HfZrS2Te2 in P-3m1, +1.5% biaxial strain parallel to (0001)
functional: rVV10
theoretical band-gap energy: 0.00 eV